First-principles data

Compound	Symmetry	System	Theory	Remark	Result
CoH(PF3)2 on Co/Si-terminated CoSi(100)	-	-	rev-vdW-DF2	-	shortest interfacial Co–Si bond, adsorbate Co to surface Si 2.25 angstrom; shortest bond between an Co atom of the adsorbate and an Co atom of the surface 2.64 angstrom; shortest interfacial H–Co bond, adsorbate H to surface Co 1.68 angstrom; d_max(Co-P) within the adsorbate 2.08 angstrom; d_max(F-P) within the adsorbate 1.61 angstrom; d(Co–H) in the adsorbate 1.66 angstrom
clean Mo(110) surface	-	reaction MoO2Cl2 → MoO2Cl* + Cl* at a full inhibitor layer of trichloro(propyl)silane (bound by Si(nPr)Cl3 → SiC3H7* + 3 Cl*; 2.0 per nm²), 1.54 nm² surface unit cell	r2SCAN+rVV10	the inhibitors move aside, over an unknown barrier	smaller reactive Mo-Cl separation at the transition state 2.93 angstrom; transition-state Mo-Cl distance of the reacting pairs, longer of the two 3.51 angstrom; transition-state Mo–Mo separation at the reaction centre 3.84 angstrom
a-InGaZnO (In:Ga:Zn = 5:1:6)	-	O atom (bonded to 4 Zn; 3.49 Å from the defect) at an O vacancy (charge +2; the missing O was bonded to 2 In and 2 Zn; nearest metals Zn at 2.0 Å, Zn at 2.4 Å, In at 2.4 Å, In at 2.7 Å and Zn at 3.0 Å)	HSE06 on r2SCAN geometries	such values missed their lab check; a learned potential made the glass	electric quadrupole coupling constant C_Q of the O-17 nucleus -3.63 MHz
rutile GeO2	P42/mnm	W on Ge's site, in its lowest form at each charge	DD-r2SCAN	the supercell may bias an open shell's anisotropy; not checked against measurements	strain derivative of the defect formation energy, dE_f/dε, for biaxial tension in the (001) plane, q = +1, E_F at the VBM -60 meV/%; first derivative of the defect formation energy with respect to tensile strain, [100] uniaxial stress, q = +1, Fermi level pinned at the top of the valence band -16 meV/%
ionizing collision of an electron with a free IrHCl molecule producing IrCl + H⁺ + 2e	-	-	ωB97M-V//ωB97X-D3(BJ)	not checked against measurements	thermochemical threshold at 0 K 16.28 eV
an isolated pair of neutral Rh and La atoms	-	lowest electronic state found, spin-unrestricted	scalar-relativistic r2SCAN	-	difference between the numbers of majority- and minority-spin electrons at 0.35 Å 0.00; difference between the numbers of majority- and minority-spin electrons at 0.4 Å 0.00; difference between the numbers of majority- and minority-spin electrons at 0.45 Å 0.00; difference between the numbers of majority- and minority-spin electrons at 0.5 Å 2; difference between the numbers of majority- and minority-spin electrons at 0.6 Å 4; difference between the numbers of majority- and minority-spin electrons at 0.7 Å 2
β-Si3N4(0001) with 6.0 OH/nm² and 6.0 NH/nm²	-	reaction O-H* + HfCpCl3 → O-HfCl3* + CpH (HfCpCl3 = trichloro(cyclopentadienyl)hafnium), lateral cell area 1.50 nm², under 10 Pa of gas	transition-state theory on ωB97M-V//r2SCAN+rVV10	r2SCAN+rVV10 missed its lab check on sticking probabilities; includes a surface proton's move; the slab has a lower form; with estimated vibrations	log10 of the forward rate constant from the adsorbed state (s⁻¹) at 250 °C -4.9
bare Al(111)	-	C atom (bonded to 2 H, O and C) of intact adsorbed EtOH, coverage 0.91 per nm²	r2SCAN on r2SCAN+rVV10 geometries	the hole is probably overscreened in this small cell	Bader charge on core-ionised C, counting the hole's positive charge -0.67 e; core-hole-induced increase in the adsorbate's Bader electron count (overestimates CT) 0.52
reduced-density amorphous InGaZnO4 (ρ = 5.24 g cm⁻³)	-	O atom (bonded to 2 In, 1 Ga and 1 Zn; 2.84 Å from the defect) at interstitial H (charge -1; as H on metal; nearest metals Ga at 1.6 Å, In at 2.0 Å, Ga at 2.9 Å, Ga at 3.1 Å and Ga at 3.1 Å)	r²SCAN	not checked against measurements; a learned potential made the glass; usually not the lowest form at this charge; without the cell's charged background, about 0.2 eV higher per unit of positive charge; with the core hole its sign may differ	initial-state O 1s core-level shift (CLS) from the mean O binding energy in the defect-free film 0.35 eV; O 1s binding energy shift in the initial-state approximation, relative to the same atom without the defect -0.24 eV
reaction Al(CH3)2(Cp)* → Al(CH3)2* + (Cp)* on Al/Rh-terminated RhAl(110)	-	-	harmonic transition-state theory on RPBE//rev-vdW-DF2	only an estimate, as no saddle converged	log10 of the rate constant of the forward reaction in s⁻¹ at 200 °C 12.6; log10 of the rate constant of the forward reaction in s⁻¹ at 300 °C 12.8; log10 of the rate constant of the forward reaction in s⁻¹ at 400 °C 13.0; log10 of the reverse rate coefficient in s⁻¹ per surface site at 300 °C, for unit coverages of the reacting species 9.4; log10 of the probability of reaction per surface impingement from the gas at 300 °C -3.4
gas-phase reaction Ir(iPr-amd)(cod) → Ir(cod) + iPr-amd	-	cod: 1,5-cyclooctadiene, iPr-amd: N,N'-diisopropylacetamidinato	a collision-limit estimate on r2SCAN-D4//PBE0-D3(BJ)	not checked against measurements	log10 of the upper limit to the high-pressure-limit rate constant (s⁻¹) at 200 °C -27.7; log10 of the upper limit to the high-pressure-limit rate constant (s⁻¹) at 300 °C -19.0; log10 of the upper limit to the high-pressure-limit rate constant (s⁻¹) at 400 °C -12.9
reaction Ru(Me-amd)* → Ru(CH3NC(CH3)NCH2)* + H* on Ru(10-11)	-	Me-amd: N,N'-dimethylacetamidinate	optB88-vdW//rev-vdW-DF2	the same calculation in rev-vdW-DF2 missed its lab check	activation energy from the adsorbed reactant 0.62 eV